Relaxed structures from a DFT study of O on F's site next to O on F's site in CaF2 (Fm-3m)

They can include metastable forms, forms that only their symmetry keeps from distorting, and reference structures, such as a clean host or a free molecule. Many lattices were held, and may come from another functional. Learned potentials proposed many of the starting structures, and made any amorphous part.

A supercell with the defect (24 Ca, 46 F and 2 O atoms, charge +1, net moment 1 μB), relaxed in r2SCAN:
72
Lattice="2.7193 5.4386 8.1578 -5.4386 -2.7193 8.1578 10.8771 -2.7193 2.7193" pbc="T T T"
Ca 2.729 0.009 2.719
F 9.523 -1.363 3.808
F -1.386 -1.362 4.067
F 4.053 -1.355 4.089
F 1.335 -1.339 4.072
F 6.787 -1.344 4.089
F 1.362 1.386 4.066
F 4.075 1.367 4.08
Ca 8.175 -2.727 5.38
Ca 2.637 -2.64 5.431
Ca -0.014 0.012 5.416
Ca 5.422 0.027 5.436
Ca 2.71 2.717 5.435
F 9.535 -1.382 6.696
F -1.369 -1.37 6.792
F 4.105 -1.394 6.791
F 1.348 -1.348 6.807
F 6.873 -1.292 6.754
F 1.364 1.365 6.791
F 4.073 1.352 6.807
F 6.78 1.374 6.836
Ca -0.002 -2.729 8.162
Ca 5.645 -2.514 8.157
Ca -2.691 -0.016 8.16
Ca 2.728 0 8.162
Ca 8.157 -0.001 8.158
Ca 0.015 2.69 8.161
Ca 5.451 2.706 8.181
Ca 2.8 5.357 8.166
O 4.078 -4.079 8.829
F 6.769 -4.049 9.523
F -4.075 -1.389 9.507
F -1.348 -1.361 9.518
F 1.36 -1.363 9.513
F 4.12 -1.393 9.548
F 9.534 -1.376 9.481
F -1.347 1.344 9.509
F 4.075 1.331 9.532
F 1.362 1.35 9.518
F 12.209 1.392 9.525
F 1.384 4.072 9.508
F 4.102 4.057 9.525
F 6.823 4.079 9.53
F 1.396 -4.119 9.55
F 6.864 -1.287 9.562
F 9.442 1.29 9.563
F 6.779 1.38 9.62
Ca 2.651 -2.652 10.893
Ca -0.001 -0.001 10.878
Ca 5.432 0.018 10.936
Ca 2.708 2.708 10.878
Ca 8.139 2.725 10.936
F 4.058 -1.352 12.246
F 6.817 -1.369 12.228
F 1.345 -1.346 12.246
F 9.527 1.341 12.228
F -1.362 1.361 12.242
F 1.347 1.359 12.237
F 4.073 1.387 12.248
F 6.791 1.361 12.509
Ca 5.444 -2.739 13.538
Ca 8.225 -0.07 13.581
Ca 2.69 0.014 13.595
Ca 0 2.727 13.593
F 4.011 -1.434 14.912
F 6.756 -1.328 14.926
F -1.349 1.346 14.948
F 9.48 1.397 14.924
F 4.107 1.328 14.951
F 1.367 1.367 14.963
O 6.798 1.358 15.646
Ca 5.231 -0.208 16.317

A supercell with the defect (24 Ca, 46 F and 2 O atoms, charge +1, net moment 1 μB), relaxed in HSE06:
72
Lattice="2.7193 5.4386 8.1578 -5.4386 -2.7193 8.1578 10.8771 -2.7193 2.7193" pbc="T T T"
Ca 2.729 0.009 2.719
F 9.522 -1.364 3.798
F -1.389 -1.362 4.068
F 4.052 -1.356 4.088
F 1.336 -1.338 4.073
F 6.789 -1.342 4.09
F 1.361 1.386 4.066
F 4.076 1.369 4.08
Ca 8.174 -2.727 5.38
Ca 2.638 -2.639 5.43
Ca -0.014 0.012 5.415
Ca 5.422 0.027 5.437
Ca 2.709 2.718 5.435
F 9.537 -1.38 6.69
F -1.368 -1.368 6.792
F 4.108 -1.393 6.791
F 1.348 -1.348 6.806
F 6.871 -1.294 6.757
F 4.071 1.35 6.806
F 1.366 1.368 6.791
F 6.781 1.374 6.84
Ca -0.001 -2.729 8.162
Ca 5.644 -2.515 8.158
Ca -2.692 -0.017 8.16
Ca 2.728 -0.001 8.162
Ca 8.157 -0.001 8.158
Ca 0.015 2.69 8.16
Ca 5.451 2.705 8.182
Ca 2.8 5.357 8.167
O 4.078 -4.08 8.817
F 6.765 -4.052 9.525
F -4.074 -1.386 9.508
F -1.351 -1.363 9.518
F 1.362 -1.364 9.515
F 9.533 -1.377 9.477
F -1.346 1.343 9.507
F 1.361 1.348 9.517
F 4.076 1.331 9.531
F 12.206 1.391 9.526
F 1.385 4.074 9.509
F 4.102 4.056 9.524
F 6.826 4.079 9.529
F 1.397 -4.119 9.55
F 4.118 -1.399 9.55
F 6.864 -1.288 9.559
F 9.443 1.291 9.56
F 6.777 1.378 9.627
Ca 2.65 -2.652 10.895
Ca -0.001 -0.001 10.878
Ca 5.431 0.016 10.937
Ca 2.708 2.708 10.878
Ca 8.14 2.725 10.936
F 4.06 -1.352 12.248
F 6.815 -1.369 12.226
F 1.344 -1.345 12.248
F 9.525 1.34 12.226
F -1.363 1.362 12.24
F 1.349 1.361 12.237
F 4.073 1.384 12.247
F 6.793 1.362 12.518
Ca 5.445 -2.737 13.537
Ca 8.225 -0.07 13.579
Ca 2.69 0.014 13.595
Ca 0 2.727 13.593
F 4.011 -1.433 14.915
F 6.757 -1.323 14.924
F -1.35 1.346 14.949
F 4.11 1.331 14.949
F 9.479 1.398 14.924
F 1.367 1.365 14.963
O 6.798 1.359 15.658
Ca 5.232 -0.206 16.316

A supercell with the defect (24 Ca, 46 F and 2 O atoms, charge +1, net moment 1 μB), relaxed in PBEsol:
72
Lattice="2.7193 5.4386 8.1578 -5.4386 -2.7193 8.1578 10.8771 -2.7193 2.7193" pbc="T T T"
Ca 2.731 0.011 2.719
F 9.522 -1.365 3.803
F -1.387 -1.363 4.069
F 4.052 -1.355 4.086
F 1.336 -1.337 4.072
F 6.787 -1.343 4.093
F 1.362 1.385 4.068
F 4.077 1.368 4.08
Ca 8.174 -2.729 5.382
Ca 2.633 -2.635 5.424
Ca -0.015 0.013 5.415
Ca 5.421 0.026 5.439
Ca 2.711 2.717 5.435
F 9.537 -1.38 6.691
F -1.369 -1.368 6.792
F 4.104 -1.392 6.79
F 1.346 -1.347 6.805
F 6.87 -1.294 6.758
F 4.071 1.349 6.806
F 1.366 1.368 6.791
F 6.781 1.375 6.839
Ca -0.002 -2.728 8.162
Ca 5.64 -2.518 8.158
Ca -2.693 -0.018 8.158
Ca 2.727 0 8.162
Ca 8.157 -0.001 8.158
Ca 0.016 2.691 8.158
Ca 5.452 2.704 8.182
Ca 2.804 5.352 8.173
O 4.078 -4.08 8.828
F 6.767 -4.055 9.525
F -4.073 -1.387 9.511
F -1.351 -1.362 9.518
F 1.36 -1.362 9.517
F 9.533 -1.378 9.478
F -1.345 1.343 9.505
F 1.36 1.349 9.517
F 4.075 1.332 9.529
F 12.21 1.39 9.526
F 1.385 4.072 9.512
F 4.102 4.055 9.525
F 6.824 4.081 9.528
F 1.394 -4.116 9.552
F 4.114 -1.396 9.551
F 6.864 -1.289 9.558
F 9.445 1.292 9.558
F 6.777 1.378 9.625
Ca 2.646 -2.648 10.902
Ca -0.001 -0.001 10.878
Ca 5.429 0.016 10.934
Ca 2.706 2.706 10.878
Ca 8.14 2.727 10.934
F 6.815 -1.371 12.224
F 1.343 -1.345 12.25
F 9.527 1.341 12.224
F -1.361 1.359 12.238
F 1.35 1.36 12.237
F 4.071 1.384 12.244
F 4.06 -1.351 12.25
F 6.792 1.363 12.514
Ca 5.446 -2.737 13.54
Ca 8.23 -0.073 13.572
Ca 2.691 0.016 13.597
Ca 0.001 2.726 13.593
F 4.012 -1.432 14.916
F 6.762 -1.325 14.924
F -1.347 1.345 14.95
F 4.109 1.334 14.949
F 9.482 1.394 14.923
F 1.368 1.366 14.963
O 6.798 1.358 15.646
Ca 5.235 -0.203 16.316

A supercell with the defect (24 Ca, 46 F and 2 O atoms, charge +1, net moment 1 μB), relaxed in RPBE:
72
Lattice="2.7193 5.4386 8.1578 -5.4386 -2.7193 8.1578 10.8771 -2.7193 2.7193" pbc="T T T"
Ca 2.728 0.008 2.72
F 9.522 -1.365 3.792
F -1.389 -1.361 4.067
F 4.052 -1.356 4.09
F 1.337 -1.339 4.073
F 6.79 -1.342 4.088
F 1.36 1.387 4.066
F 4.074 1.369 4.08
Ca 8.177 -2.725 5.375
Ca 2.64 -2.642 5.439
Ca -0.014 0.012 5.415
Ca 5.422 0.027 5.436
Ca 2.708 2.719 5.435
F 9.537 -1.381 6.688
F -1.369 -1.369 6.792
F 4.107 -1.397 6.792
F 1.345 -1.346 6.808
F 6.873 -1.292 6.75
F 4.071 1.349 6.806
F 1.367 1.368 6.791
F 6.78 1.376 6.84
Ca -0.001 -2.731 8.162
Ca 5.646 -2.513 8.159
Ca -2.691 -0.017 8.162
Ca 2.729 -0.001 8.162
Ca 8.157 -0.001 8.158
Ca 0.015 2.69 8.161
Ca 5.451 2.705 8.183
Ca 2.797 5.359 8.158
O 4.078 -4.08 8.835
F 6.762 -4.053 9.525
F -4.074 -1.386 9.507
F -1.35 -1.365 9.518
F 1.361 -1.363 9.511
F 4.118 -1.4 9.55
F 9.534 -1.378 9.477
F -1.346 1.345 9.509
F 1.363 1.348 9.518
F 4.077 1.33 9.531
F 12.208 1.395 9.525
F 1.385 4.073 9.508
F 4.1 4.056 9.524
F 6.826 4.079 9.53
F 1.397 -4.121 9.55
F 6.866 -1.285 9.566
F 9.441 1.289 9.566
F 6.777 1.379 9.629
Ca 2.654 -2.656 10.886
Ca -0.001 -0.001 10.878
Ca 5.433 0.019 10.942
Ca 2.709 2.709 10.878
Ca 8.137 2.723 10.941
F 4.059 -1.353 12.246
F 6.816 -1.368 12.228
F 1.345 -1.347 12.246
F 9.524 1.34 12.229
F -1.363 1.361 12.244
F 1.348 1.362 12.237
F 4.072 1.384 12.248
F 6.792 1.363 12.524
Ca 5.443 -2.74 13.533
Ca 8.222 -0.066 13.588
Ca 2.69 0.015 13.593
Ca -0.001 2.729 13.593
F 4.01 -1.436 14.908
F 6.757 -1.322 14.925
F -1.346 1.344 14.946
F 4.114 1.331 14.949
F 9.479 1.399 14.924
F 1.368 1.366 14.963
O 6.798 1.358 15.639
Ca 5.23 -0.208 16.316
